With r²SCAN+rVV10 with HSE06 band edges, we obtain for the R-3m Ba3Nb2O8(0001)/Pn-3m Cu2O(111) interface a band offset VBM(film) − VBM(substrate) of -2.60 eV and a band offset CBM(film) − CBM(substrate) of 1.63 eV.